HSE06 predicts that Ir_i in α-aluminium oxide (charge -2, spin 1/2, about C1 symmetry, nucleus: Al with 6 O at 1.84 to 1.99 Å, 4.37 Å from the atom with the most spin) (remark: a lower, rearranged state exists; the isotropic part lacks core polarization) has a ²⁷Al isotropic hyperfine coupling constant of 40.6 MHz and a ²⁷Al anisotropic hyperfine constant b (A∥ = a + 2b) of 2.62 MHz.
rev-vdW-DF2 gives CH2 coadsorbed with acac on Ru(0001) (acac preadsorbed at 2.5 nm⁻²) (1.59 nm² cell, acac: acetylacetonate) (remark: this method missed its lab check on clean surfaces) a ΔE_form (ref. CH4(g) and H2(g)) of 0.61 eV.
B3LYP-D4/C-PCM predicts that the intermediate in the aqueous cleavage of the Ge-Ge bond of GeH2-Ge on an edge of a ten-atom cage cut from germanium and capped with H, as on a (100) face (a cluster model of germanium) by HF2⁻ (3 further explicit waters, etchant at 1 mol/L, direct path with no adduct; at this point: with the bond broken and a new group on the center) has a Ge–Ge(leaving group) distance of 3.563 Å, a d(Ge–F) of the new bond of 1.893 Å and a bond angle between the newly attached and departing groups of 162 degrees.
ωB97M-V/SMD//B3LYP-D4 with no outer waters gives the aqueous conversion of [Zr(C4H4O5)(H2O)5]²⁺ (distorted capped trigonal prismatic, singlet, ligand bound by 1 alcohol O and 1 carboxyl O, protonated at carboxyl O) to [Zr(C4H4O5)(H2O)6]²⁺ (dodecahedral, singlet, ligand bound by 1 alcohol O and 1 carboxyl O, protonated at carboxyl O) (balanced by liquid water; ligand, in any protonation state: L-malate) (remark: not checked against measurements) a standard free energy change ΔG° at 25 °C of 7.1 kJ mol⁻¹.